Simulation summary

Formula, Case, Theory, Remark, Result
p(2×2) asymmetric-dimer reconstruction of clean Si(100), "Si atom (in ClH2Si; bonded to 2 H and Cl, and to Si of the surface) of reacted SiH2Cl2 (split into ClH2Si (on Si) and Cl (on Si)), coverage 0.85 per nm²", PBEsol ΔSCF on r2SCAN+rVV10 geometries, "its lab check passed, but had no case like this; other products may be lower", Si 2p3/2 XPS peak position on a binding-energy scale zeroed at the adsorbate-free surface's vacuum level and calibrated with one measured line 105.91 eV; silicon 2p3/2 core-electron binding energy shift (ΔCEBE) from the same level in the substrate 1.57 eV
"dehydrated a-SiO₂ (strained, exposed Si sites, 1.4 free OH nm⁻²)", "surface Si atom (bonded to H and 3 O; 1.4 Å below the adsorbate-free surface's top heavy atom) beside reacted SiH2I2 (split into HI2Si (on O) and H (on Si)), coverage 0.69 per nm²", HSE06 ΔSCF on r2SCAN+rVV10 geometries, "its lab check passed, but had no case like this; one small patch, and a learned potential made the glass; the surface is metastable, as it has a lower form; other products may be lower", Si 2p3/2 XPS peak position on a binding-energy scale zeroed at the adsorbate-free surface's vacuum level and calibrated with one measured line 108.52 eV; silicon 2p3/2 core-electron binding energy shift (ΔCEBE) from the same level in the substrate -0.34 eV
bare Cu(111), "Si atom (bonded to 3 H and Cl, and to 2 Cu of the surface) of intact adsorbed SiH3Cl, coverage 1.14 per nm²", r2SCAN ΔSCF on r2SCAN+rVV10 geometries, "its lab check passed, but had no case like this; at best metastable, as a reacted form is lower", Si 2p3/2 core-level binding energy relative to EF (calibrated against one experimental peak) 100.80 eV
Si₀.₅Ge₀.₅(100)-(2×1) slab whose dimer atoms each carry one H, "surface Si atom (bonded to 3 Ge, and to O of the adsorbate; level with the adsorbate-free surface's top heavy atom) beside reacted butanal (turned into C4H9O (with H from the slab, on Si)), coverage 0.82 per nm²", HSE06 ΔSCF on r2SCAN+rVV10 geometries, one random arrangement of the alloy; other products may be lower, Si 2p3/2 XPS peak position on a binding-energy scale zeroed at the adsorbate-free surface's vacuum level and calibrated with one measured line 104.80 eV; silicon 2p3/2 core-electron binding energy shift (ΔCEBE) from the same level in the substrate 0.79 eV